First-principles data

Compound & Case & Method & Remark & ¹⁷O quadrupolar coupling constant C_Q [MHz] \\
\hline
amorphous phase of In-Ga-Zn-O with 2:3:1 cation stoichiometry & O atom (bonded to 1 In and 2 Ga at 1.84 to 2.11 Å) (the higher in coupling of 2 such), defect-free, quenched sample 6 & r2SCAN with semicore states & such values missed their lab check; a learned potential made the glass & 4.30 \\